formula & space group & system & theory & average nearest-neighbor outward relaxation at the defect site [angstrom] & largest host-atom relaxation distance [angstrom] \\
\hline
hexagonal IrRu & P-6m2 & neutral vacant Ir site (Va$_\text{Ir}$), 36-atom cell & GGA-PBEsol & -0.038 & 0.051 \\